Calculated properties

compound	symmetry	method	remark	result
hexagonal Zr₂Ni₁₂P₇	P6̄, #174	DFT-r2SCAN	-	width of the hyperbolic range of photon energy 0.00 eV; chroma C* 4; lightness L* 73; redness a* 1; yellowness b* 4; least plasma energy over polarisations 1.33 eV
Li12SrHg	Fm-3c	r2SCAN, from the optical spectrum	-	plasma energy of the free electrons 4.62 eV
rhombohedral AlSbO₃	R3̄, #148	DFT-r2SCAN	-	net magnetic moment 0.00 μB per atom
tetragonal Na₂TlAgBr₄	P4/mmm, #123	DFT-r2SCAN	without LO-TO splitting	highest zone-center phonon frequency 121 cm⁻¹
cubic AcNbO₃	Pm3̄m, #221	DFT-r2SCAN	-	largest atomic moment 0.50 μB; magnetisation 0.00 T; size of the spin polarisation at Fermi level 0.0 %; lead of parallel spins over the best other order -30 meV per magnetic atom
monoclinic HgPO₃Cl	P2₁, #4	r2SCAN+rVV10	-	net magnetic moment 0.00 μB per atom
orthorhombic Mn₃RuOs	Imm2, #44	DFT-r2SCAN	-	volume 13.4 Å³ per atom
tetragonal LiTiSiAs	P4/nmm, #129	DFT-r2SCAN	-	volume 15.0 Å³ per atom
orthorhombic BaTe₃ (barium tritelluride)	Cmcm, #63	DFT-r2SCAN	-	width of the clear window above the lowest plasmon 0.17 eV; width of the hyperbolic range of photon energy 1.26 eV; chroma C* 3; lightness L* 85; redness a* 3; yellowness b* 2
monoclinic NbOBr₂ (niobium oxydibromide)	C2, #5	rev-vdW-DF2	-	formation energy -1.64 eV per atom
tetragonal BaSnTeS	P4mm, #99	DFT-HSE06	-	calculated band gap 0.77 eV
cubic B₃AsSe₆	Pa3̄, #205	DFT-HSE06	-	calculated least direct gap 3.22 eV